Simulation summary

At the r2SCAN+rVV10 level, Bi2Se2S [Immm] shows a density of states effective mass for electrons of 0.47 m_e, an effective conduction band density of states (300 K) of 8.2e+18 cm^-3, an energy separation to the next conduction band of 0.29 eV, a hole mass of 0.20 m_e, a density-of-states mass md* for holes of 0.76 m_e and an effective DOS Nv (T = 300 K) of 1.7e+19 cm^-3.
According to r2SCAN+rVV10, orthorhombic CsNiUTe3 [#63] has a mean atoms-in-molecules (AIM) basin volume for Cs of 38.1 Å³, a mean atoms-in-molecules (AIM) basin volume for Ni of 16.2 Å³, a mean atoms-in-molecules (AIM) basin volume for U of 22.1 Å³ and a mean atoms-in-molecules (AIM) basin volume for Te of 42.6 Å³.
At the r2SCAN meta-GGA level, cubic Ra2SrTeO6 [#225] shows a density of states effective mass for electrons of 0.38 m_e, an effective conduction band density of states (300 K) of 5.9e+18 cm^-3, an energy separation to the next conduction band of 1.55 eV, a hole mass of 3.0 m_e, a density-of-states mass md* for holes of 12 m_e and an effective DOS Nv (T = 300 K) of 1e+21 cm^-3.
At the r2SCAN+rVV10 level, monoclinic La3Y4Te8 [#12] shows an Y–Te nearest-neighbor distance of 3.07 angstrom and a La–Te nearest-neighbor distance of 3.14 angstrom.
At the r2SCAN + spin-orbit coupling level, Rb2CaThO4 [P2/m] shows a r²SCAN bandgap including SOC of 3.52 eV.
At the r2SCAN + spin-orbit coupling level, α-Zn2V2O7 [C2/c] shows a spin splitting ΔEVB of 0.00 meV, a valence-band spin-splitting constant of 0.00 eV Å, a spin splitting of the conduction band of 0.00 meV and a conduction-band spin-splitting coefficient α of 0.00 eV Å.
According to HSE06 hybrid DFT, monoclinic Li3Fe2(PO4)3 [#14] has a theoretical VBM–CBM gap of 4.0 eV.
At the r2SCAN meta-GGA level, tetragonal Ti2Cu [#139] shows an interband imaginary permittivity ε″ at 0.5 eV of 52, an interband imaginary permittivity ε″ at 0.75 eV of 49, an interband imaginary permittivity ε″ at 1 eV of 36, an interband imaginary permittivity ε″ at 1.25 eV of 37, an interband imaginary permittivity ε″ at 1.5 eV of 31 and an interband imaginary permittivity ε″ at 2 eV of 29.
According to r2SCAN+U+rVV10, triclinic AgWCl6 [#2] has an average Ag Bader charge of 0.69 e, an average W Bader charge of 2.35 e and an average Cl Bader charge of -0.51 e.
At the r2SCAN meta-GGA level, tetragonal MnRh2Ga4 [#123] shows a shear modulus of 41.8 GPa, an E of 114 GPa, a Poisson coefficient of 0.37, a density ρ of 8.57 g/cm3, a K of 143 GPa and an elastic anisotropy (universal index) of 5.0.
At the r2SCAN meta-GGA level, tetragonal YCu2Zn4 [#139] shows a Zn-site Vzz of 2.80 ×10²¹ V/m², an asymmetry parameter η of the Zn EFG tensor of 0.50, a magnitude of the Zn quadrupole coupling constant of 8.27 MHz and a position of the highest-frequency peak in the zinc NQR spectrum of 2.37 MHz.
At the r2SCAN meta-GGA level, tetragonal ZrCo2Cu [#123] shows a bulk modulus B0 of 169 GPa.
At the HSE06 hybrid DFT level, K2Re3S6 [C2/c] shows a theoretical smallest direct gap of 2.28 eV, a theoretical Eg^SOC of 2.22 eV and a theoretical direct gap Eg,dir with spin-orbit coupling included of 2.22 eV.
At the r2SCAN meta-GGA level, orthorhombic Ho2Co2Al [#71] shows a density of states at the Fermi level of 0.71 per eV per atom.
According to r2SCAN meta-GGA, tetragonal Ti2TaPb [#123] has a theoretical Eg^SOC of 0.00 eV.
At the r2SCAN+rVV10 level, tetragonal Sc4BiSb3 [#139] shows a ΔEf of -1.1 eV/atom.
According to r2SCAN meta-GGA, hexagonal Sc3Pt2Zn3 [#189] has an energy width ΔE of the hyperbolic window of 0.00 eV and an interband ε2 averaged over 800–2500 nm of 52.
At the r2SCAN+U level, Rb3WF6 [P4/mnc] shows an effective DOS Nv (T = 300 K) of 2.5e+21 cm^-3 and a spacing between the uppermost valence band and the next one of like spin of 0.00 eV.
At the r2SCAN+rVV10 shifted to the HSE06 gap level, monoclinic C10H17NO5S [#5] shows a long-wavelength refractive index of 1.66, a high-frequency dielectric constant of 2.75, a 589 nm refractive index of 1.68, an optical birefringence (λ → ∞) of 0.127, a Δn at 589 nm of 0.143 and a reciprocal dispersive power of 36.
According to r2SCAN+rVV10 shifted to the HSE06 gap, monoclinic RbPuSn2F8 [#10] has a threshold energy for direct absorption of 1 per micrometer of 5.12 eV, a theoretical absorption edge offset above Eg of 1.50 eV, a threshold energy for direct absorption of 10 per micrometer of 6.25 eV, a direct absorption coefficient at 589 nm of 0.00 per μm and an ideal PCE at 0.5 μm absorber thickness (direct transitions only) of 0.0 %.
At the r2SCAN meta-GGA level, monoclinic Cs3Sr2CeO6 [#12] shows a Ce–O nearest-neighbor distance of 2.26 angstrom, a Sr–O nearest-neighbor distance of 2.57 angstrom and a Cs–O nearest-neighbor distance of 3.01 angstrom.
According to r2SCAN meta-GGA, cubic UHO [#216] has a modulus of the U atomic spin moment with SO coupling of 2.04 μB and a total spin mag. moment incl. SO coupling of 2.85 μB per formula unit.
At the r2SCAN meta-GGA level, 119Sn Mössbauer spectroscopy of hexagonal La2Pt3Sn [#194] shows an isomeric shift of Sn referred to CaSnO3 or SnO2 of 1.74 mm/s, a ΔEQ(Sn) of -0.84 mm/s, a Sn-site Vzz of 10.1 ×10²¹ V/m² and an asymmetry parameter η of the Sn EFG tensor of 0.00.
At the r2SCAN+U level, rhombohedral Mg2TaMoO6 [#146] shows a shear modulus of 93.9 GPa, an E of 241 GPa, a Poisson coefficient of 0.28, a density ρ of 6.30 g/cm3, a K of 183 GPa and an elastic anisotropy (universal index) of 0.23.
According to r2SCAN+rVV10, trigonal RbNaRhCl6 [#149] has an average spin moment per Rh atom including induced moments of 1 μB.
At the r2SCAN meta-GGA level, tetragonal YbCr2Si2 [#139] shows an Yb atomic magnetic moment μ(Yb) of 0.36 μB.
At the r2SCAN+rVV10 level, orthorhombic Hg2InCl [#63] shows a Hg 5d contribution to N(EF) in states per eV per Hg atom of 0.003, an In 5s contribution to N(EF) in states per eV per In atom of 0.019, an In 5p contribution to N(EF) in states per eV per In atom of 0.075 and a Cl 3p contribution to N(EF) in states per eV per Cl atom of 0.021.
At the r2SCAN meta-GGA level, orthorhombic Sr3In2Ge2 [#71] shows a density of states at the Fermi level of 0.26 per eV per atom.
According to r2SCAN meta-GGA, rhombohedral BaMgAg2 [#166] has a bulk modulus B0 of 35 GPa.
According to r2SCAN+rVV10, rhombohedral Na4Ac3SbS8 [#166] has a Sb–S nearest-neighbor distance of 2.82 angstrom, an Ac–S nearest-neighbor distance of 2.95 angstrom and a Na–S nearest-neighbor distance of 2.95 angstrom.
At the r2SCAN+rVV10 level, monoclinic C6H6Cl2KNO3S [#14] shows a K-site Vzz of 0.59 ×10²¹ V/m², an asymmetry parameter η of the K EFG tensor of 0.78, a magnitude of the K quadrupole coupling constant of 0.859 MHz, a position of the highest-frequency peak in the potassium NQR spectrum of 0.471 MHz, a N-site Vzz of 13.0 ×10²¹ V/m² and an asymmetry parameter η of the N EFG tensor of 0.92.
According to r2SCAN+U, trigonal NaCaCeCl6 [#163] has a saturation magnetisation μ_0M_s of 0.044 T.